Relaxed structures from a DFT study of Au on Ti's site at the top of the slip by 1/3[-12-10] on (10-10) in Ti (P63/mmc)

They can include metastable forms and reference structures, such as a clean host or a free molecule. Learned potentials proposed many of the starting structures, and made any amorphous part.

A guest at one site (AuTi143, net moment 1.8 μB), relaxed in r2SCAN with the slip held:
144
Lattice="5.8718 -9.2776 0 5.8718 9.2776 0 0.4404 0 23.0666" pbc="T T T"
Ti 5.874 -5.799 0.774
Ti 2.936 -1.163 0.771
Ti 5.871 -1.16 0.772
Ti 8.807 -1.157 0.774
Ti 2.936 3.482 0.771
Ti 5.871 3.479 0.772
Ti 8.807 3.477 0.774
Ti 5.874 8.119 0.774
Ti 4.406 -3.485 1.64
Ti 7.339 -3.475 1.643
Ti 1.47 1.16 1.635
Ti 4.403 1.16 1.636
Ti 7.336 1.16 1.649
Ti 10.275 1.16 1.645
Ti 4.406 5.804 1.64
Ti 7.339 5.795 1.643
Ti 4.403 -5.801 3.32
Ti 7.339 -5.801 3.306
Ti 1.467 -1.158 3.306
Ti 4.407 -1.162 3.299
Ti 7.339 -1.159 3.324
Ti 10.274 -1.158 3.32
Ti 4.407 3.481 3.299
Ti 7.339 3.479 3.324
Ti 5.869 -8.118 4.198
Ti 2.94 -3.488 4.198
Ti 5.872 -3.479 4.207
Ti 8.812 -3.47 4.198
Ti 2.944 1.16 4.192
Ti 5.862 1.16 4.21
Ti 8.802 1.16 4.214
Ti 5.872 5.798 4.207
Ti 5.878 -5.799 5.847
Ti 2.938 -1.186 5.821
Ti 5.861 -1.158 5.844
Ti 2.938 3.506 5.821
Ti 5.861 3.477 5.844
Ti 5.878 8.119 5.847
Ti 8.811 -1.151 5.858
Ti 8.811 3.47 5.858
Ti 1.494 1.16 6.702
Ti 4.42 -3.473 6.787
Ti 7.342 -3.473 6.771
Ti 4.357 1.16 6.769
Ti 7.308 1.16 6.792
Ti 10.292 1.16 6.779
Ti 4.42 5.792 6.787
Ti 7.342 5.793 6.771
Ti 4.425 -5.801 8.347
Ti 7.384 -5.806 8.321
Ti 1.512 -1.153 8.321
Ti 10.297 -1.157 8.347
Ti 7.315 -1.141 8.331
Ti 7.315 3.461 8.331
Ti 4.363 -1.14 8.366
Ti 4.363 3.46 8.366
Ti 2.933 -3.468 9.342
Ti 8.804 -3.49 9.342
Ti 5.796 -8.118 9.394
Ti 5.903 -3.461 9.402
Au 2.846 1.16 9.407
Ti 8.83 1.16 9.38
Ti 5.903 5.781 9.402
Ti 5.959 1.16 9.546
Ti 4.844 -5.809 10.999
Ti 7.762 -5.733 11.009
Ti 1.89 -1.225 11.009
Ti 7.751 -1.158 10.974
Ti 10.716 -1.149 10.999
Ti 7.751 3.478 10.974
Ti 4.892 -1.175 11.074
Ti 4.892 3.495 11.074
Ti 6.31 -8.118 12.04
Ti 3.36 -3.49 12.032
Ti 9.232 -3.469 12.032
Ti 3.445 1.16 11.975
Ti 6.295 -3.478 12.069
Ti 6.329 1.16 12.135
Ti 9.232 1.16 12.055
Ti 6.295 5.797 12.069
Ti 6.302 -5.802 13.612
Ti 9.238 -1.166 13.61
Ti 3.38 -1.147 13.586
Ti 3.38 3.466 13.586
Ti 9.238 3.486 13.61
Ti 6.302 8.122 13.612
Ti 6.329 -1.17 13.657
Ti 6.329 3.489 13.657
Ti 4.833 -3.473 14.547
Ti 1.923 1.16 14.499
Ti 10.718 1.16 14.539
Ti 4.833 5.792 14.547
Ti 7.783 -3.495 14.551
Ti 4.833 1.16 14.556
Ti 7.793 1.16 14.576
Ti 7.783 5.814 14.551
Ti 4.841 -5.799 16.18
Ti 7.785 -5.809 16.175
Ti 4.837 -1.162 16.19
Ti 7.785 -1.167 16.195
Ti 10.713 -1.159 16.18
Ti 1.913 -1.149 16.175
Ti 4.837 3.481 16.19
Ti 7.785 3.487 16.195
Ti 6.314 -8.118 17.06
Ti 3.373 -3.478 17.077
Ti 6.312 -3.481 17.067
Ti 9.245 -3.48 17.077
Ti 3.378 1.16 17.072
Ti 6.311 1.16 17.073
Ti 9.252 1.16 17.084
Ti 6.312 5.801 17.067
Ti 6.312 -5.8 18.741
Ti 3.374 -1.158 18.747
Ti 6.312 -1.161 18.746
Ti 3.374 3.477 18.747
Ti 6.312 3.48 18.746
Ti 6.312 8.12 18.741
Ti 9.251 -1.162 18.751
Ti 9.251 3.481 18.751
Ti 4.845 -3.478 19.614
Ti 7.779 -3.479 19.615
Ti 1.907 1.16 19.612
Ti 4.845 1.16 19.614
Ti 7.781 1.16 19.615
Ti 10.718 1.16 19.615
Ti 4.845 5.798 19.614
Ti 7.779 5.798 19.615
Ti 4.846 -5.798 21.297
Ti 7.779 -5.8 21.295
Ti 1.907 -1.158 21.295
Ti 4.844 -1.16 21.296
Ti 7.78 -1.161 21.297
Ti 10.717 -1.161 21.297
Ti 4.844 3.479 21.296
Ti 7.78 3.48 21.297
Ti 6.31 -8.118 22.157
Ti 3.376 -3.48 22.157
Ti 6.313 -3.479 22.158
Ti 9.247 -3.478 22.157
Ti 3.377 1.16 22.156
Ti 6.314 1.16 22.158
Ti 9.248 1.16 22.158
Ti 6.313 5.799 22.158

A guest at one site (AuTi143, net moment 1.7 μB), relaxed in r2SCAN with the slip held:
144
Lattice="5.8718 -9.2776 0 5.8718 9.2776 0 0.4404 0 23.0666" pbc="T T T"
Ti 5.865 -5.799 0.782
Ti 2.933 -1.157 0.773
Ti 5.877 -1.161 0.779
Ti 8.805 -1.163 0.773
Ti 2.941 3.479 0.786
Ti 5.865 3.479 0.782
Ti 8.811 3.479 0.777
Ti 5.877 8.119 0.779
Ti 4.402 -3.469 1.646
Ti 10.274 1.15 1.646
Ti 7.341 1.161 1.643
Ti 7.341 5.797 1.643
Ti 7.342 -3.493 1.651
Ti 1.47 1.173 1.651
Ti 4.402 1.158 1.654
Ti 4.402 5.801 1.654
Ti 4.401 -5.799 3.304
Ti 1.476 -1.155 3.302
Ti 4.403 -1.154 3.336
Ti 7.348 -1.164 3.302
Ti 10.275 -1.165 3.336
Ti 4.4 3.479 3.327
Ti 7.336 3.479 3.319
Ti 7.335 -5.799 3.359
Ti 5.872 -8.122 4.201
Ti 2.931 -3.476 4.203
Ti 5.872 -3.475 4.201
Ti 8.804 -3.495 4.224
Ti 2.932 1.175 4.224
Ti 5.881 1.161 4.204
Ti 8.803 1.156 4.203
Ti 5.881 5.797 4.204
Ti 5.801 -5.799 5.816
Ti 5.908 -1.177 5.836
Ti 8.793 -1.188 5.841
Ti 2.921 -1.131 5.841
Ti 8.796 3.479 5.841
Ti 5.908 8.135 5.836
Ti 2.977 3.479 5.925
Ti 5.87 3.479 5.86
Ti 4.375 -3.443 6.745
Ti 10.247 1.123 6.745
Ti 7.32 -3.535 6.811
Ti 4.448 1.133 6.77
Ti 1.449 1.216 6.811
Ti 7.343 1.151 6.768
Ti 4.448 5.825 6.77
Ti 7.343 5.807 6.768
Ti 4.45 -5.799 8.295
Ti 7.351 -1.192 8.302
Ti 1.479 -1.127 8.302
Ti 7.346 3.479 8.32
Au 7.271 -5.799 8.43
Ti 4.425 -1.162 8.357
Ti 10.297 -1.157 8.357
Ti 4.356 3.479 8.359
Ti 8.817 -3.437 9.312
Ti 2.945 1.118 9.312
Ti 5.845 -8.164 9.395
Ti 2.956 -3.499 9.364
Ti 5.845 -3.433 9.395
Ti 5.87 1.201 9.426
Ti 8.828 1.18 9.364
Ti 5.87 5.757 9.426
Ti 4.83 -5.799 10.988
Ti 7.809 -5.799 11.028
Ti 4.844 -1.154 11.019
Ti 7.752 -1.184 10.965
Ti 10.716 -1.165 11.019
Ti 1.881 -1.136 10.965
Ti 7.783 3.479 10.984
Ti 4.882 3.479 11.085
Ti 3.365 -3.472 12.036
Ti 9.251 -3.491 11.994
Ti 3.379 1.172 11.994
Ti 9.237 1.153 12.036
Ti 6.303 -8.117 12.052
Ti 6.303 -3.48 12.052
Ti 6.33 1.155 12.077
Ti 6.33 5.803 12.077
Ti 6.304 -5.799 13.62
Ti 6.315 -1.164 13.619
Ti 9.239 -1.173 13.597
Ti 3.367 -1.147 13.597
Ti 3.379 3.479 13.622
Ti 6.333 3.479 13.648
Ti 9.246 3.479 13.608
Ti 6.315 8.123 13.619
Ti 4.839 -3.473 14.54
Ti 7.782 -3.486 14.534
Ti 1.91 1.167 14.534
Ti 4.843 1.163 14.537
Ti 10.711 1.154 14.54
Ti 4.843 5.796 14.537
Ti 7.785 1.156 14.56
Ti 7.785 5.802 14.56
Ti 4.84 -5.799 16.18
Ti 7.779 -5.799 16.184
Ti 1.911 -1.153 16.181
Ti 4.84 -1.157 16.179
Ti 7.783 -1.167 16.181
Ti 10.712 -1.162 16.179
Ti 4.846 3.479 16.187
Ti 7.788 3.479 16.197
Ti 6.311 -8.118 17.067
Ti 3.378 -3.477 17.081
Ti 6.311 -3.479 17.067
Ti 9.248 -3.482 17.069
Ti 3.376 1.162 17.069
Ti 6.311 1.159 17.071
Ti 9.25 1.157 17.081
Ti 6.311 5.8 17.071
Ti 6.309 -5.799 18.745
Ti 3.375 -1.156 18.746
Ti 6.313 -1.161 18.744
Ti 9.247 -1.163 18.746
Ti 3.377 3.479 18.749
Ti 6.311 3.479 18.749
Ti 6.313 8.119 18.744
Ti 9.252 3.479 18.751
Ti 4.845 -3.476 19.618
Ti 7.779 -3.482 19.616
Ti 1.908 1.163 19.616
Ti 4.845 1.159 19.617
Ti 7.78 1.16 19.617
Ti 10.717 1.156 19.618
Ti 4.845 5.799 19.617
Ti 7.78 5.798 19.617
Ti 4.846 -5.799 21.297
Ti 7.779 -5.799 21.306
Ti 1.909 -1.159 21.295
Ti 4.845 -1.159 21.301
Ti 7.78 -1.16 21.295
Ti 10.716 -1.16 21.301
Ti 4.844 3.479 21.299
Ti 7.779 3.479 21.303
Ti 6.313 -8.118 22.164
Ti 3.377 -3.479 22.16
Ti 6.313 -3.479 22.164
Ti 9.248 -3.482 22.163
Ti 3.377 1.162 22.163
Ti 6.31 1.16 22.163
Ti 9.249 1.159 22.16
Ti 6.31 5.799 22.163

A guest at one site (AuTi143, net moment 0.8 μB), relaxed in r2SCAN with the slip held:
144
Lattice="5.8718 -9.2776 0 5.8718 9.2776 0 0.4404 0 23.0666" pbc="T T T"
Ti 5.87 -5.8 0.767
Ti 2.937 -1.158 0.766
Ti 5.873 -1.161 0.784
Ti 8.807 -1.162 0.778
Ti 2.937 3.478 0.766
Ti 5.873 3.48 0.784
Ti 8.807 3.481 0.778
Ti 5.87 8.119 0.767
Ti 4.402 -3.476 1.647
Ti 7.341 -3.47 1.64
Ti 1.47 1.16 1.644
Ti 4.407 1.16 1.646
Ti 10.269 1.16 1.642
Ti 4.402 5.795 1.647
Ti 7.341 5.79 1.64
Ti 7.342 1.16 1.653
Ti 4.408 -5.796 3.31
Ti 7.34 -5.761 3.296
Ti 1.468 -1.197 3.296
Ti 4.395 -1.154 3.319
Ti 10.28 -1.162 3.31
Ti 7.344 -1.14 3.332
Ti 4.395 3.474 3.319
Ti 7.344 3.46 3.332
Ti 5.902 -8.118 4.142
Ti 2.944 -3.48 4.212
Ti 5.864 -3.466 4.203
Ti 8.816 -3.478 4.212
Ti 2.895 1.16 4.164
Ti 5.842 1.16 4.231
Ti 8.847 1.16 4.237
Ti 5.864 5.786 4.203
Ti 5.865 -5.802 5.839
Ti 5.865 8.121 5.839
Ti 2.939 -1.157 5.873
Ti 5.866 -1.155 5.855
Ti 8.817 -1.159 5.851
Ti 2.939 3.476 5.873
Ti 5.866 3.474 5.855
Ti 8.817 3.478 5.851
Ti 7.324 -3.525 6.743
Au 1.451 1.16 6.696
Ti 7.324 5.845 6.743
Ti 4.414 -3.466 6.772
Ti 7.339 1.16 6.774
Ti 4.414 5.785 6.772
Ti 4.435 1.16 6.855
Ti 10.275 1.16 6.862
Ti 7.324 -5.774 8.291
Ti 1.453 -1.184 8.291
Ti 7.344 -1.153 8.301
Ti 7.344 3.473 8.301
Ti 4.371 -5.746 8.383
Ti 4.448 -1.178 8.43
Ti 10.243 -1.213 8.383
Ti 4.448 3.497 8.43
Ti 2.885 1.16 9.232
Ti 2.9 -3.455 9.322
Ti 8.772 -3.503 9.322
Ti 5.851 -8.118 9.363
Ti 8.82 1.16 9.361
Ti 5.92 -3.479 9.46
Ti 5.907 1.16 9.475
Ti 5.92 5.798 9.46
Ti 7.762 -5.84 10.896
Ti 7.746 -1.184 10.938
Ti 1.89 -1.118 10.896
Ti 7.746 3.503 10.938
Ti 4.854 -5.802 11.055
Ti 4.887 -1.158 11.112
Ti 10.726 -1.156 11.055
Ti 4.887 3.478 11.112
Ti 6.32 -8.118 12.034
Ti 3.355 -3.471 12.006
Ti 9.227 -3.487 12.006
Ti 3.386 1.16 11.98
Ti 9.211 1.16 12.042
Ti 6.328 -3.495 12.097
Ti 6.345 1.16 12.114
Ti 6.328 5.814 12.097
Ti 6.325 -5.811 13.624
Ti 3.359 -1.153 13.606
Ti 6.335 -1.162 13.648
Ti 9.23 -1.168 13.606
Ti 3.359 3.472 13.606
Ti 6.335 3.482 13.648
Ti 9.23 3.487 13.606
Ti 6.325 8.13 13.624
Ti 4.841 -3.476 14.531
Ti 1.916 1.16 14.535
Ti 4.841 1.16 14.534
Ti 10.709 1.16 14.525
Ti 4.841 5.796 14.531
Ti 7.781 -3.485 14.56
Ti 7.788 1.16 14.579
Ti 7.781 5.804 14.56
Ti 4.839 -5.799 16.173
Ti 7.783 -5.804 16.188
Ti 1.911 -1.154 16.188
Ti 4.841 -1.159 16.18
Ti 7.786 -1.165 16.201
Ti 10.711 -1.159 16.173
Ti 4.841 3.479 16.18
Ti 7.786 3.484 16.201
Ti 6.309 -8.118 17.062
Ti 3.38 -3.477 17.077
Ti 6.308 -3.481 17.07
Ti 9.252 -3.482 17.077
Ti 3.379 1.16 17.073
Ti 6.309 1.16 17.072
Ti 9.253 1.16 17.084
Ti 6.308 5.801 17.07
Ti 6.309 -5.801 18.742
Ti 3.378 -1.158 18.747
Ti 6.31 -1.161 18.747
Ti 3.378 3.478 18.747
Ti 6.31 3.48 18.747
Ti 6.309 8.12 18.742
Ti 9.252 -1.162 18.75
Ti 9.252 3.482 18.75
Ti 4.845 -3.478 19.618
Ti 7.779 -3.479 19.613
Ti 1.908 1.16 19.612
Ti 4.846 1.16 19.617
Ti 7.78 1.16 19.615
Ti 10.715 1.16 19.617
Ti 4.845 5.797 19.618
Ti 7.779 5.798 19.613
Ti 4.847 -5.799 21.299
Ti 7.779 -5.796 21.296
Ti 1.908 -1.163 21.296
Ti 4.843 -1.158 21.3
Ti 7.779 -1.158 21.299
Ti 10.719 -1.159 21.299
Ti 4.843 3.478 21.3
Ti 7.779 3.477 21.299
Ti 6.316 -8.118 22.158
Ti 3.377 -3.482 22.158
Ti 6.311 -3.475 22.161
Ti 9.249 -3.477 22.158
Ti 3.373 1.16 22.158
Ti 6.311 1.16 22.168
Ti 9.249 1.16 22.164
Ti 6.311 5.794 22.161

A guest at one site (AuTi143), relaxed in r2SCAN with the slip held:
144
Lattice="5.8718 -9.2776 0 5.8718 9.2776 0 0.4404 0 23.0666" pbc="T T T"
Ti 5.873 -5.799 0.719
Ti 5.87 3.479 0.718
Ti 5.872 -1.159 0.788
Ti 8.808 -1.219 0.765
Ti 2.936 -1.1 0.765
Au 2.935 3.479 0.791
Ti 8.808 3.479 0.772
Ti 5.872 8.118 0.788
Ti 4.403 -3.48 1.629
Ti 7.345 -3.469 1.644
Ti 1.473 1.149 1.644
Ti 4.398 1.15 1.643
Ti 7.341 1.161 1.628
Ti 10.275 1.16 1.629
Ti 4.398 5.808 1.643
Ti 7.341 5.797 1.628
Ti 4.433 -5.799 3.288
Ti 7.387 -5.799 3.341
Ti 1.47 -1.173 3.309
Ti 4.402 -1.173 3.309
Ti 7.342 -1.147 3.309
Ti 10.274 -1.146 3.309
Ti 4.356 3.479 3.342
Ti 7.31 3.479 3.287
Ti 5.882 -8.118 4.196
Ti 2.936 -3.499 4.192
Ti 5.882 -3.479 4.196
Ti 8.808 -3.441 4.239
Ti 2.936 1.121 4.239
Ti 5.862 1.16 4.195
Ti 8.808 1.18 4.192
Ti 5.862 5.798 4.195
Ti 5.876 -5.799 5.833
Ti 2.936 -1.172 5.847
Ti 5.872 -1.16 5.835
Ti 8.808 -1.148 5.847
Ti 2.935 3.479 5.844
Ti 5.868 3.479 5.832
Ti 8.808 3.479 5.829
Ti 5.872 8.118 5.835
Ti 4.404 -3.481 6.762
Ti 7.337 -3.478 6.788
Ti 1.465 1.158 6.788
Ti 4.407 1.158 6.787
Ti 7.339 1.161 6.762
Ti 10.276 1.162 6.762
Ti 4.407 5.8 6.787
Ti 7.339 5.797 6.762
Ti 4.405 -5.799 8.335
Ti 7.339 -5.799 8.343
Ti 1.466 -1.165 8.342
Ti 4.406 -1.166 8.341
Ti 7.338 -1.154 8.342
Ti 10.278 -1.154 8.341
Ti 4.403 3.479 8.34
Ti 7.338 3.479 8.331
Ti 5.871 -8.117 9.384
Ti 2.935 -3.484 9.38
Ti 5.871 -3.48 9.384
Ti 8.809 -3.477 9.387
Ti 2.937 1.157 9.387
Ti 5.873 1.162 9.386
Ti 8.807 1.164 9.38
Ti 5.873 5.796 9.386
Ti 4.845 -5.799 11.007
Ti 7.784 -5.799 11.014
Ti 1.908 -1.163 11.009
Ti 4.844 -1.162 11.008
Ti 7.78 -1.156 11.009
Ti 10.716 -1.157 11.008
Ti 4.843 3.479 11.01
Ti 7.777 3.479 11.003
Ti 3.376 -3.481 12.048
Ti 9.248 1.162 12.048
Ti 6.314 -8.118 12.051
Ti 6.314 -3.479 12.051
Ti 9.249 -3.48 12.053
Ti 3.377 1.161 12.053
Ti 6.31 1.16 12.052
Ti 6.31 5.799 12.052
Ti 6.313 -5.799 13.621
Ti 3.376 -1.16 13.618
Ti 6.312 -1.16 13.622
Ti 9.248 -1.16 13.618
Ti 3.377 3.479 13.627
Ti 6.312 3.479 13.62
Ti 9.248 3.479 13.623
Ti 6.312 8.118 13.622
Ti 4.845 -3.479 14.548
Ti 7.779 1.159 14.548
Ti 10.717 1.159 14.548
Ti 7.779 5.799 14.548
Ti 7.781 -3.481 14.554
Ti 1.909 1.161 14.554
Ti 4.844 1.162 14.555
Ti 4.844 5.797 14.555
Ti 4.849 -5.799 16.191
Ti 7.778 -5.799 16.199
Ti 1.912 -1.159 16.189
Ti 4.841 -1.16 16.189
Ti 7.784 -1.16 16.189
Ti 10.712 -1.16 16.189
Ti 4.847 3.479 16.2
Ti 7.774 3.479 16.191
Ti 6.315 -8.123 17.079
Ti 3.376 -3.481 17.073
Ti 6.315 -3.474 17.079
Ti 9.248 -3.491 17.083
Ti 3.376 1.172 17.083
Ti 6.309 1.154 17.079
Ti 9.248 1.161 17.073
Ti 6.309 5.804 17.079
Ti 9.248 -1.17 18.736
Ti 3.376 -1.15 18.736
Ti 6.312 -5.799 18.752
Ti 6.312 -1.16 18.765
Ti 3.377 3.479 18.792
Ti 6.313 3.479 18.752
Ti 9.248 3.479 18.751
Ti 6.312 8.118 18.765
Ti 4.834 -3.477 19.606
Ti 7.779 -3.484 19.627
Ti 1.907 1.164 19.627
Ti 4.845 1.164 19.627
Ti 7.791 1.157 19.606
Ti 10.706 1.157 19.606
Ti 4.845 5.795 19.627
Ti 7.791 5.801 19.606
Ti 4.844 -5.799 21.296
Ti 7.735 -5.799 21.335
Ti 1.928 -1.153 21.294
Ti 4.825 -1.154 21.294
Ti 7.8 -1.166 21.294
Ti 10.696 -1.166 21.294
Ti 4.89 3.479 21.334
Ti 7.78 3.479 21.296
Ti 6.286 -8.153 22.137
Ti 6.286 -3.444 22.137
Ti 6.338 1.124 22.137
Ti 6.338 5.834 22.137
Ti 3.376 -3.48 22.155
Ti 9.249 -3.483 22.172
Ti 3.377 1.164 22.172
Ti 9.248 1.161 22.155

A guest at one site (AuTi143, net moment 0.1 μB), relaxed in r2SCAN with the slip held:
144
Lattice="5.8718 -9.2776 0 5.8718 9.2776 0 0.4404 0 23.0666" pbc="T T T"
Ti 5.841 3.479 0.743
Ti 8.839 3.479 0.744
Ti 5.921 -5.799 0.799
Ti 2.933 -1.172 0.766
Ti 5.875 -1.147 0.766
Ti 8.805 -1.147 0.766
Ti 2.885 3.479 0.798
Ti 5.875 8.105 0.766
Ti 4.414 -3.48 1.634
Ti 4.393 1.161 1.634
Ti 7.34 1.182 1.632
Ti 10.286 1.16 1.634
Ti 4.393 5.798 1.634
Ti 7.34 5.776 1.632
Ti 7.34 -3.44 1.676
Ti 1.468 1.121 1.676
Ti 4.406 -5.799 3.307
Ti 7.339 -5.799 3.316
Ti 1.468 -1.17 3.321
Ti 4.404 -1.16 3.308
Ti 10.276 -1.159 3.308
Ti 7.34 -1.15 3.321
Ti 4.401 3.479 3.306
Ti 7.34 3.479 3.305
Ti 5.869 -8.118 4.218
Ti 2.937 -3.48 4.196
Ti 5.869 -3.479 4.218
Ti 8.81 -3.479 4.217
Ti 2.939 1.159 4.217
Ti 5.871 1.16 4.195
Ti 8.808 1.161 4.196
Ti 5.871 5.798 4.195
Ti 5.874 -5.799 5.846
Ti 2.938 -1.165 5.843
Ti 5.87 -1.154 5.843
Ti 8.81 -1.154 5.843
Ti 2.933 3.479 5.844
Ti 5.869 3.479 5.832
Ti 8.81 3.479 5.834
Ti 5.87 8.113 5.843
Ti 4.405 -3.481 6.775
Ti 7.34 -3.476 6.777
Ti 1.469 1.156 6.777
Ti 4.403 1.16 6.775
Ti 7.339 1.163 6.77
Ti 10.277 1.161 6.775
Ti 4.403 5.799 6.775
Ti 7.339 5.795 6.77
Ti 4.399 -5.799 8.346
Ti 7.341 -5.799 8.347
Ti 1.469 -1.161 8.344
Ti 4.404 -1.16 8.344
Ti 7.341 -1.158 8.344
Ti 10.276 -1.159 8.344
Ti 4.407 3.479 8.339
Ti 7.338 3.479 8.339
Ti 5.871 -8.116 9.388
Ti 2.934 -3.478 9.383
Ti 5.871 -3.481 9.388
Ti 8.81 -3.481 9.392
Ti 2.938 1.162 9.392
Ti 5.872 1.158 9.385
Ti 8.805 1.159 9.383
Ti 5.872 5.8 9.385
Ti 4.848 -5.799 11.015
Ti 7.782 -5.799 11.02
Ti 1.908 -1.16 11.01
Ti 4.844 -1.159 11.012
Ti 7.78 -1.16 11.01
Ti 10.716 -1.16 11.012
Ti 4.84 3.479 11.006
Ti 7.78 3.479 11.01
Ti 3.377 -3.48 12.048
Ti 6.31 1.16 12.049
Ti 9.249 1.16 12.048
Ti 6.31 5.798 12.049
Ti 6.314 -8.116 12.055
Ti 6.314 -3.481 12.055
Ti 9.248 -3.481 12.058
Ti 3.376 1.161 12.058
Ti 6.311 -5.799 13.634
Ti 3.373 -1.16 13.622
Ti 6.315 -1.161 13.622
Ti 9.245 -1.159 13.622
Ti 3.38 3.479 13.633
Ti 6.307 3.479 13.622
Ti 9.252 3.479 13.623
Ti 6.315 8.119 13.622
Ti 7.78 1.16 14.545
Ti 7.78 5.798 14.545
Ti 4.846 -3.475 14.552
Ti 7.781 -3.491 14.558
Ti 1.909 1.172 14.558
Ti 4.842 1.154 14.553
Ti 10.718 1.156 14.552
Ti 4.842 5.804 14.553
Ti 4.843 -5.799 16.19
Ti 7.781 -5.799 16.233
Ti 1.908 -1.151 16.174
Ti 4.844 -1.16 16.204
Ti 7.78 -1.168 16.174
Ti 10.716 -1.16 16.204
Ti 4.845 3.479 16.19
Ti 7.78 3.479 16.188
Ti 6.311 -8.114 17.083
Ti 3.366 -3.476 17.064
Ti 6.311 -3.483 17.083
Ti 9.249 -3.483 17.084
Ti 3.378 1.163 17.084
Ti 6.323 1.157 17.065
Ti 9.238 1.157 17.064
Ti 6.323 5.801 17.065
Ti 3.356 -1.153 18.743
Ti 6.332 -1.167 18.743
Ti 9.228 -1.166 18.743
Ti 6.311 3.479 18.744
Ti 9.248 3.479 18.743
Ti 6.332 8.125 18.743
Ti 6.265 -5.799 18.782
Ti 3.424 3.479 18.782
Ti 7.781 -3.483 19.627
Ti 4.817 -3.442 19.595
Ti 4.871 1.122 19.595
Ti 10.689 1.123 19.595
Ti 1.909 1.164 19.627
Ti 7.78 1.162 19.611
Ti 4.871 5.836 19.595
Ti 7.78 5.797 19.611
Ti 4.845 -5.799 21.239
Ti 4.843 3.479 21.239
Au 7.779 -5.799 21.308
Ti 4.844 -1.16 21.314
Ti 7.781 -1.218 21.288
Ti 10.716 -1.159 21.314
Ti 1.909 -1.101 21.288
Ti 7.781 3.479 21.295
Ti 3.375 -3.48 22.144
Ti 6.313 1.16 22.144
Ti 9.247 1.16 22.144
Ti 6.313 5.798 22.144
Ti 6.319 -8.125 22.158
Ti 6.319 -3.472 22.158
Ti 9.242 -3.472 22.157
Ti 3.37 1.152 22.157
